compound, system, theory, remark, result
"AB-type thermal ALD process (A = NiCp2, B = SiH4) for NiSi2 on the Si-terminated NiSi2(111) surface", "doses: 10 Pa for 2 s then 100 Pa for 10 s, with 5 s purges", a mean-field microkinetic model on optB88-vdW//rev-vdW-DF2 (worse than guessing on published processes), "this model missed its lab check; growth from the precursor alone may be false; the model has no sink for the precursor's carbon, so any that stays limits growth; self-limited growth, off the film's composition, with solid SiC favoured", net Ni deposition per ALD cycle at 400 °C 3.3 atoms/nm²; net Si deposition per ALD cycle at 400 °C 3.5 atoms/nm²
"thermal ALD of NiSi on Ni/Si-terminated NiSi(111) from NiCl2, then Si2H6", "doses: 10 Pa for 2 s then 100 Pa for 10 s, with 5 s purges", a mean-field microkinetic model on RPBE//rev-vdW-DF2 (worse than guessing on published processes), "this model missed its lab check; growth from the precursor alone may be false; some by-products' volatility is assumed; self-limited growth, off the film's composition; the amount may depend on the film's assumed reach", net Ni deposition per ALD cycle at 400 °C 2.9 atoms/nm²; net Si deposition per ALD cycle at 400 °C 1.4 atoms/nm²
"thermal ALD of Ni2Si on Ni-terminated δ-Ni2Si(100) (axes b < a < c) from Ni(iPr-dad)2, then SiH3N(CH3)2", "doses: 10 Pa for 2 s then 100 Pa for 10 s, with 5 s purges, iPr-dad: 1,4-diisopropyl-1,4-diazabutadiene", a mean-field microkinetic model on rev-vdW-DF2 (worse than guessing on published processes), "this model missed its lab check; growth from the precursor alone may be false; the model has no sink for the precursor's carbon, so any that stays limits growth; saturation is unsure, as dense layers rebuild the surface; self-limited growth, off the film's composition, with solid C favoured; growth that counts as self-limited may still rise with the dose", net Ni deposition per ALD cycle at 300 °C 2.1 atoms/nm²; net Si deposition per ALD cycle at 300 °C 4.2 atoms/nm²